Computed values

MnGaTeO₆ in C2/c, temp. 300 K / r2SCAN+U / Λ_median of heat-carrying phonons 36 nm / thermal-conductivity-weighted median phonon group velocity 3.4 km s⁻¹ / median τ of heat-carrying phonons 10 ps
Mg₃ZnSe₄ in P-43m, temp. 600 K / r2SCAN+rVV10 / Λ_median of heat-carrying phonons 56 nm / thermal-conductivity-weighted median phonon group velocity 2.4 km s⁻¹ / median τ of heat-carrying phonons 22 ps
CoMn₃O₈ in P6₃mc, temp. 600 K / r2SCAN+U / Λ_median of heat-carrying phonons 42 nm / thermal-conductivity-weighted median phonon group velocity 4.1 km s⁻¹ / median τ of heat-carrying phonons 10 ps
Er3NiGaS7 in P63, at 300 K / r2SCAN / Λ_median of heat-carrying phonons 39 nm / thermal-conductivity-weighted median phonon group velocity 2.2 km s⁻¹ / median τ of heat-carrying phonons 14 ps